Computed values

Calculations on tBuOH adsorbed on α-cristobalite SiO2(101) with 2.4 OSiMe3 and 2.4 OH per nm² (coverage 0.61 per nm², intact) with r²SCAN+rVV10 (remark: distant slab atoms move, so it may depend on the cell's size; one of several forms of this termination) yield a minimum H-bond length, surface O-H···O (H···acceptor distance) of 1.82 Å and a largest C-O bond length change, adsorbed minus free molecule of 0.013 Å. With r²SCAN+rVV10, we obtain for the PCl₃ adsorption complex on OH-covered amorphous Al₂O₃, with 7.2 OH groups/nm² (coverage 0.90 per nm², intact) (remark: one small patch, and a learned potential made the glass; the surface is metastable, as it has a lower form; at best metastable, as a reacted form is lower in r2SCAN+rVV10) a minimum H-bond length, surface O-H···Cl (H···acceptor distance) of 2.52 Å and a largest P-Cl bond length change, adsorbed minus free molecule of 0.088 Å.